PBE gives beta-Si₃N₄ a lattice constant a of 7.663 Å and a lattice constant c of 2.927 Å. In the lab, it shows a = 7.607, c = 2.91 Å (β, ceramic, sintered with BeO addition, X-ray diffraction). PBEsol gives BaCaSn2O6 (Fm-3m) (remark: doubtful: the cell and its end members may not have kept one structure) an energy of mixing from BaSnO3 and CaSnO3 in the Pm-3m structure of 8.016 meV/atom. PBE predicts that a Ta_Ti center in hexagonal TiAs (P6₃/mmc, hexagonal) (1 in 16) has a lattice constant a of 3.658 Å, a lattice constant c of 12.07 Å, a mean distance from the doped site to its 6 nearest neighbours of 2.625 Å and a change in volume per atom of 0.225 %. MACE-MPA-0 (machine-learned potential) predicts that a neutral Vac_Te center (site 1 of 4) in monoclinic MoSeTe (Cm, monoclinic) (24-atom cell, from the pure elements) (remark: doubtful: it includes the strain energy of another functional's geometry) has a formation energy of 1.81 eV. PBEsol gives cubic ordered Zn₀.₇₅Hg₀.₂₅S (P4̄3m, cubic) a density of 5.273 g/cm³, a mean distance to the nearest neighbour of 2.357 Å, a lattice constant a of 5.488 Å, a mean distance from Hg to its 4 nearest neighbours of 2.512 Å and a mean distance from Zn to its 4 nearest neighbours of 2.335 Å. PET-OMat-S (machine-learned potential) gives monoclinic In₃Al₃As₂Sb₄ (Cm, monoclinic) a volume of 30.9 Å³ per atom. rSCAN gives B3 AlP a calculated widest gap near the Fermi level of 1.916 eV and a calculated gap between filled and empty levels of 1.916 eV. Experimentally, it has a band gap of 2.43 eV (zinc blende, 298 K). PBE predicts that the tetragonal CaPbB₄C₄(100) surface (I422, tetragonal) (10.8 Å film) has a mean distance to the nearest neighbour of 1.738 Å, a distance between the film's outermost nuclei of 9.649 Å and a shortest distance between two atoms of 1.433 Å. PBE gives the tetragonal NbP(110) surface (I4₁md, tetragonal) (10.6 Å film) (remark: doubtful: it includes the strain energy of another functional's geometry) a surface energy of 2.22 J/m². SevenNet-l3i5 (machine-learned potential) gives an In_Zn center in monoclinic ordered Mg₀.₇₅Zn₀.₂₅O (C2/m, monoclinic) (1 in 4) a substitution energy of 2.03 eV. rev-vdW-DF2 predicts that monoclinic TaMoSe₄ (Cm, monoclinic) has a density of states within about 0.2 eV of the Fermi level of 0.590 states/eV per atom. PBE predicts that the tetragonal CaMnSi(100) surface (P4/nmm, tetragonal) (3.9 Å film) has a work function of 2.63 eV. optB86b-vdW predicts that orthorhombic NbMo₃S₈ (Imm2, orthorhombic) (remark: doubtful) has a density of states within about 0.4 eV of the Fermi level of 0.242 states/eV per atom. HSE06@PBE gives a nanosheet of rhombohedral ordered InSe₀.₅S₀.₅ (R3m, rhombohedral) (4 layers) (remark: doubtful) an ionization potential of 6.31 eV. PBE predicts that the orthorhombic PtNiSi₂(010) surface (Pmc2₁, orthorhombic) (5.9 Å film) has a mean distance to the nearest neighbour of 2.324 Å, a distance between the film's outermost nuclei of 4.603 Å and a shortest distance between two atoms of 2.300 Å. revPBE predicts that the (110) surface of Ti2PdZn (P4/mmm) (9.0 Å film) (remark: doubtful: it includes the strain energy of another functional's geometry) has a surface energy of 1.35 J/m². PBEsol gives a Zn_Si center (next to 4 Co) in monoclinic Co₂NiSi₆ (C2/m, monoclinic) (1 in 24) a lattice constant a of 5.339 Å, a lattice constant b of 5.332 Å, a lattice constant c of 8.443 Å, a mean distance from the doped site to its 4 nearest neighbours of 2.403 Å and a change in volume per atom of 0.691 %. SevenNet-l3i5 (machine-learned potential) gives a neutral Vac_P center (site 3 of 6) in triclinic GaAl₅P₆ (P1, triclinic) (48-atom cell, from the pure elements) a formation energy of 4.02 eV. r²SCAN predicts that a neutral Vac_Cu center (next to 4 Cu and 4 Ni) in cubic NiCu₂Al (F4̄3m, cubic) (32-atom cell, from the pure elements) (remark: doubtful: it includes the strain energy of another functional's geometry) has a formation energy of 1.25 eV. LDA gives tetragonal YBiSe₂ (P4/mmm, tetragonal) (remark: doubtful: it includes the strain energy of another functional's geometry) an energy of mixing from BiSe and YSe in the Fm-3m structure of 120.0 meV/atom. r²SCAN gives the orthorhombic ordered TaAs₀.₅P₀.₅(010) surface (Imm2, orthorhombic) (5.1 Å film) a density of states within about 0.2 eV of the Fermi level of 0.755 states/eV per atom. PBE predicts that a (111) film of Fe (about 8 Å thick, with Mn for the outermost Fe) has a net magnetic moment of 2.81 μB per atom. PET-OMat-S (machine-learned potential) gives TaNb5N6 (P-6m2) an elastic constant C44 of 196.8 GPa and a Poisson's ratio (Hill average) of 0.229. PBEsol gives the rhombohedral InScZnO₄(112̄0) surface (R3m, rhombohedral) (5.1 Å film) an electron affinity of 3.69 eV. revPBE predicts that In2AlGaAs3Sb (Pmm2) has a calculated widest gap near the Fermi level of 0.268 eV and a calculated gap between filled and empty levels of 0.268 eV. MACE-MPA-0 (machine-learned potential) gives PbCdS2 (P4/mmm) a volume of 24.1 Å³ per atom. PBEsol gives RhF3 (R-3c) a lattice constant a of 4.879 Å and a lattice constant c of 13.58 Å. In experiments on it, a = 4.875, c = 13.58 Å (VF3 type). revTPSS gives a neutral Vac_N center (site 8 of 16) in triclinic ordered Si₂.₂₅Ge₀.₇₅N₄ (P1, triclinic) (28-atom cell) a net spin moment of the cell of 1 μB and a largest spin moment on one atom of 0.168 μB. PBEsol gives a neutral Cd vacancy in CdZnO2 (R3m) (28-atom cell) a net spin moment of the cell of 1.901 μB and a largest spin moment on one atom of 0.258 μB. optB88-vdW predicts that a nanosheet of hexagonal ordered In₀.₅Ga₀.₅S (P6₃mc, hexagonal) (1 layer) (remark: doubtful: it includes the strain energy of another functional's geometry) has a formation energy of -0.62 eV per atom. optB88-vdW predicts that a neutral Vac_Se center (site 3 of 4) in trigonal WMoSe₂S₂ (P3m1, trigonal) (36-atom cell, from the pure elements) (remark: doubtful: it includes the strain energy of another functional's geometry) has a formation energy of 2.47 eV. LDA gives a sheet of InGaSSe (R3m) (3 layers) (remark: doubtful) an ionization potential of 6.28 eV.